Computed values

| compound | space group | system | method | remark | result |
|---|---|---|---|---|---|
| CsMnN2 | Fd-3m | - | r2SCAN+rVV10 | - | magnetic moment 0.0 μB per atom |
| Hf3Ni2Os3B2 | Pmma | - | DFT-r2SCAN | - | density 15.47 g/cm³; energy above competing phases 21 meV/atom; cohesive energy 7.19 eV/atom; states at Fermi level 0.26 per eV per atom |
| Mg2FeCoSi2 | Pmc2_1 | - | DFT-r2SCAN | - | computed band gap 0.0 eV |
| RbK(BF4)2 | R-3m | - | DFT-r2SCAN | - | magnetic moment 0.0 μB per atom |
| BaPb2F6 | P-62m | - | PBE0 | - | computed least direct gap 5.51 eV; density 7.42 g/cm³; energy above competing phases 50 meV/atom |
| Ag3SrNb3O10 | Fmm2 | - | DFT-PBE | - | magnetic moment 0.0 μB per atom |
| Cs2NiGaO4 | I-4 | - | r2SCAN+U | - | density 5.37 g/cm³; energy above competing phases 69 meV/atom |
| Ba4MnO5 | Pmmn | - | r2SCAN+U | - | formation energy -2.7 eV per atom |
| Pb2YbCl6 | C2/m | - | DFT-r2SCAN | - | formation energy -1.8 eV per atom |
| GdWNiB6 | Imm2 | - | DFT-r2SCAN | - | volume 10 Å³ per atom |
| Cs3(N3)Se | P-42_1m | compare: mixture | BEEF-vdW | relaxed again to a volume 8% larger than its try's | formation energy in BEEF-vdW -0.535 eV per atom; spread of the formation energy over BEEF-vdW's ensemble 0.104 eV per atom; spread of the energy above the mixture of its competing phases 4 meV per atom; share of the ensemble in which it lies below the mixture of its competing phases 0.0 % |
| Ag2Cu2O5 | P4_2/m | - | DFT-r2SCAN | - | density 6.08 g/cm³; energy above competing phases 114 meV/atom; cohesive energy 3.42 eV/atom; states at Fermi level 0.35 per eV per atom |
| Ac2NiCoO6 | C2/m | transition: Curie | r2SCAN linear response | - | Curie-Weiss temperature by linear response 492 K; magnon bandwidth by linear response 505 meV |
| CsNaPd3Pb4 | P6/mmm | - | DFT-r2SCAN | - | magnetic moment 0.0 μB per atom |
| Ge2SeS | P2_1/m | - | a fit to the RPA's screening (on r2SCAN's bands) | - | inverse range of the screening 1.24 Å⁻¹ |
| Ta3NiSe | P4/nmm | - | r2SCAN+rVV10 | - | magnetic moment 0.0 μB per atom |
| FeOF | Cm | transition: Curie | r2SCAN+U fit to orders, Monte Carlo | - | Curie temperature by the fit to orders 422 K |
| TlScF6 | R-3 | - | DFT-r2SCAN | - | formation energy -3.1 eV per atom |
| SrCd2 | P6_3/mmc | - | DFT-r2SCAN | - | formation energy -0.4 eV per atom |
| Ca2Os2Al2B | I4/mmm | - | DFT-r2SCAN | - | volume 19 Å³ per atom |
| Li2CdSiO4 | P-42m | - | DFT-r2SCAN | - | bulk modulus 93 GPa |
| RbTlO2 | R-3m | - | r2SCAN+rVV10 | - | bulk modulus 88 GPa |
| Ag3CoF6 | P2_1/c | - | r2SCAN+U | - | formation energy -1.6 eV per atom |
| LiSr2AlO4 | Cmc2_1 | - | DFT-PBE | - | density 4.07 g/cm³; energy above competing phases 63 meV/atom; cohesive energy 5.25 eV/atom |